According to HSE06 on r2SCAN geometries, an In atom (bonded to 6 O at 2.12 to 2.42 Å) in In₂O₃ in the amorphous phase (no defects, quench #6) (remark: such values missed their lab check, which had only other elements; a learned potential made the glass) has a quadrupole coupling C_Q of ¹¹⁵In of 162 MHz.

According to hybrid DFT (HSE06), Mg on Zr's site next to Nb on Zr's site in monoclinic ZrO2 (P21/c) (in its lowest form at each charge) (remark: the supercell may bias an open shell's anisotropy; not checked against measurements) has a lowest principal value of the elastic dipole (positive if it expands the crystal) (charge -2, Fermi level at the valence band top) of -6.3 eV, a middle principal value of the elastic dipole (positive if it expands the crystal) (charge -2, Fermi level at the valence band top) of -5.6 eV and a highest principal value of the elastic dipole (positive if it expands the crystal) (charge -2, Fermi level at the valence band top) of 3.0 eV.

According to BEEF-vdW on rev-vdW-DF2 geometries, an ordered monolayer of the carboxylic acid C12H25NO2 (R-COOH → RCOO* + H*, R = 11-aminoundecyl, H* on a surface anion) on bare monoclinic HfO₂(1̄11) substrate (coverage 2.29 molecules nm⁻², 1 per surface cell) (remark: this kind of calculation missed its lab check; such changes were mostly too negative) has a change in work function on coating (the step in the vacuum level, with no band bending) of -1.92 eV.

At the r2SCAN+rVV10 level, a polar tetragonal (P4mm) PbZr₀.₅Ti₀.₅O₃(001) slab between the (001) faces of two short-circuited copper electrodes (16 cation planes thick, ending in (Zr,Ti)O2 below and PbO above, ordered alloy, fcc Cu strained to fit the film, single domain, polarized away from the top interface, at the interface that the polarization points away from) (remark: not checked against measurements; an interface reacted) shows an areal density of contacts from the film's O to the electrode's Cu of 15.7 per nm², a shortest length of contacts from the film's O to the electrode's Cu of 1.98 Å, a mean length of contacts from the film's O to the electrode's Cu of 2.07 Å, an areal density of contacts from the film's Pb to the electrode's Cu of 12.6 per nm², a shortest length of contacts from the film's Pb to the electrode's Cu of 2.84 Å and a mean length of contacts from the film's Pb to the electrode's Cu of 2.86 Å.

At the DD-PBE0 on HSE06 geometries level, a nearest-neighbor V_B–C_B pair in h-BN (at the measured lattice, charge 0, spin 1, about Cs symmetry, nucleus: N with 3 B at 1.44 to 1.46 Å, 2.39 Å from the atom with the most spin) (remark: not fully relaxed; the sign means little, as η is near 1) shows a quadrupole coupling eQVzz/h of ¹⁴N of 0.35 MHz.

According to DFT (r2SCAN), Zn at an Ru site in a-Ru₄₆W₂₈N₂₆ (arithmetic mean over sites) (remark: a learned potential made the glass) has a Bader charge of Zn of 0.39 e, a Bader volume of Zn of 10.9 Å³, a magnetic moment of Zn of 0 μB and a distance from Zn to its nearest atom of 2.10 Å.

According to DFT (r2SCAN), Mo_Ti in rutile TiO₂ (P4₂/mnm, tetragonal) (q = +2) has a Bader charge of O (mean over 2 atoms 1.8 Å from the defect's centre) of -1.08 e, a Bader charge of O (one atom 1.9 Å from the defect's centre) of -1.10 e, a Bader charge of O (mean over 3 atoms 2.0 Å from the defect's centre) of -1.14 e, a Bader charge of Ti (mean over 2 atoms 3.0 Å from the defect's centre) of 2.33 e, a Bader charge of O (mean over 2 atoms 3.4 Å from the defect's centre) of -1.17 e and a Bader charge of O (mean over 2 atoms 3.5 Å from the defect's centre) of -1.16 e.

At the rev-vdW-DF2 level, an ordered monolayer of the thiol C6HF5S (R-SH → RS* + ½ H2, R = pentafluorophenyl) on bare W(110) (4.04 molecules per nm², 2 per cell) shows a mean number of bonds to the surface of 3.5 per molecule and a mean bond length from the molecule's S to the surface's W of 2.57 Å.

According to DFT (r2SCAN), a nearest-neighbor Sc_Mg–N_O pair in MgO (Fm3̄m, cubic) (q = 0) (remark: such values missed their lab check) has an initial-state O 1s binding-energy shift from the perfect crystal (mean over 4 atoms 2.4 Å from the defect's centre) of 0.30 eV, an initial-state O 1s binding-energy shift from the perfect crystal (mean over 4 atoms 3.2 Å from the defect's centre, the lower in value of 2 sorts there) of -0.09 eV and an initial-state O 1s binding-energy shift from the perfect crystal (one atom 3.2 Å from the defect's centre, the higher in value of 2 sorts there) of 0.17 eV.

At the hybrid DFT (HSE06) level, a nearest-neighbor Mg_Al–C_N pair in 2H-AlN (charge 0, spin 1, about Cs symmetry, nucleus: N with 4 Al at 1.88 to 1.90 Å, 2.97 Å from the atom with the most spin, mean of 2 alike) (remark: the ground state is unsure; the sign means little, as η is near 1) shows a quadrupole coupling eQVzz/h of ¹⁴N of 0.25 MHz and a field-gradient asymmetry η of 0.90.

At the HSE06 ΔSCF on r2SCAN geometries level, a Ga atom (with a share of the trapped electrons; neighbours O at 1.89, 1.92 and 1.98 Å; nearest metal Ga at 2.50 Å; 4.75 Å from the defect) at interstitial H (charge -1; as a hydroxyl; nearest metals Ga at 2.4 Å, Ga at 2.4 Å, Ga at 2.9 Å, Ga at 3.3 Å and Ga at 3.4 Å) in Ga₂O₃ in the amorphous phase (remark: not checked against measurements; a learned potential made the glass; metals trap two of the electrons; includes a lasting rearrangement of the glass; without the cell's charged background, about 0.2 eV higher per unit of positive charge) shows a core-level Ga 2p binding-energy shift (relative to its element's mean in the defect-free film) of -0.61 eV.

At the r2SCAN+rVV10 level, the band of the symmetric Sn-F stretch of F bonded to two Sn (6 modes per cell) on fluorinated rutile SnO2(110), with 4.7 terminal F and 4.7 bridging F per nm² (A_cell = 1.3 nm²) (remark: not checked against measurements) shows an infrared intensity (per cell, field normal to the surface) of 66 km/mol.

According to r2SCAN+rVV10, HfS2 (P-3m1) (1T polytype, in shear on (0001) along [1-100], other stresses relaxed) (remark: the indices depend on the axes' setting, which may be turned 180° about c from the usual one) has a gap between the layers (at 0% shear strain) of 3.000 Å, a gap between the layers (at 1.4% shear strain) of 3.001 Å, a gap between the layers (at 3.5% shear strain) of 3.013 Å, a gap between the layers (at 5.2% shear strain) of 3.027 Å, a gap between the layers (at 6.1% shear strain) of 3.036 Å and a gap between the layers (at 7% shear strain) of 3.045 Å.

According to ωB97M-V/SMD//B3LYP-D4, the reaction of H₃O⁺(aq) with the InN model cluster InF₂(H₂O)-NHIn(OH)₂(H₂O) that hydrolyzes the In–N bond (3 additional explicit water molecules, 1 M etchant, hydrolysis) (remark: this method missed its lab check; includes the metal's uptake of water; the metal may hold too few waters; forms with a further bridge, which can be much lower, were left out) has an electronic energy of the reactant complex relative to the separated reactants of -172.7 kJ/mol, an electronic energy of the transition state relative to the separated reactants (In-N breaks and H transfer) of -82.7 kJ/mol and an electronic energy of the product complex relative to the separated reactants of -171.3 kJ/mol.

According to DFT-PBEsol, a single Si adatom on Nb(100) (remark: not checked against measurements) has an adsorption energy from the free atom (negative if bound) of -6.992 eV.

At the harmonic transition-state theory on r2SCAN+rVV10//rev-vdW-DF2 level, surface decomposition of SiFN(CH₃)₂* to SiN(CH₃)₂* + F* on the Si termination of Mo₅Si₃(110) (remark: the same calculation in rev-vdW-DF2 missed its lab check on barriers) shows a log10 of the forward rate constant in s⁻¹ (200 °C) of 4.5, a log10 of the forward rate constant in s⁻¹ (300 °C) of 5.9, a log10 of the forward rate constant in s⁻¹ (400 °C) of 6.9 and a log10 of the backward rate constant in s⁻¹ (300 °C, per site at unit coverages) of 7.8.